First-principles data

With r²SCAN+rVV10, we obtain for monoclinic (P21/c) HfO2 with Al on 6.25% of the cation sites and V on 6.25% of the cation sites (stress-free, one quasi-random Hf28Al2V2O64 cell) an average QTAIM atomic charge of Al of 2.59 e, an average QTAIM atomic charge of Hf of 2.72 e, an average QTAIM atomic charge of V of 2.37 e and an average QTAIM atomic charge of O of -1.35 e.